First-principles data

At the TPSS level, TiVSi4 in Amm2 (remark: doubtful: it includes the strain energy of another functional's geometry) shows a heat of formation of -0.48 eV atom⁻¹.
According to PET-OMat-S (machine-learned potential), RhCo2CuAl2 in P-4m2 has a heat of formation of 0.06 eV atom⁻¹.
At the MACE-MPA-0 (machine-learned potential) level, CaSc2ZrO6 in R32 shows a heat of formation of -3.37 eV atom⁻¹.
According to PBE+U, Tl2Cr2As2O7 in P1 has a heat of formation of -1.60 eV atom⁻¹.
According to r2SCAN meta-GGA, SrMgI4 in R-3m (remark: doubtful: it includes the strain energy of another functional's geometry) has a heat of formation of -1.49 eV atom⁻¹.
At the DFT (PBE) level, NaBaZrBiO6 in P42/mmc shows a heat of formation of -2.19 eV atom⁻¹.
According to DFT (PBE), CdHgZn3Se5 in Imm2 has a heat of formation of -0.58 eV atom⁻¹.
According to DFT-LDA, Ge3Si5 in P3m1 (remark: doubtful: it includes the strain energy of another functional's geometry) has a heat of formation of 0.02 eV atom⁻¹.